Simulation summary

Task: estimate the r²SCAN with semicore states result for a Ga atom (bonded to 5 O at 1.86 to 2.04 Å) (the higher in coupling of 2 such) in amorphous Ga-Zn mixed oxide with a molar Ga-to-Zn ratio of 5:1 (quenched sample no. 8, free of defects) (remark: such values missed their lab check; a learned potential made the glass).
Answer: quadrupole coupling C_Q of ⁷¹Ga 13.6 MHz